Simulation summary

* orthorhombic ordered In$_{0.6}$Ga$_{0.4}$As in Imm2: DFT-r2SCAN lowest optical phonon at the zone centre (negative if imaginary) 49.85 cm⁻¹, mean lattice thermal conductivity at 300 K 15.49 W/(m K), mean lattice thermal conductivity at 300 K with a single isotope of each element 15.55 W/(m K)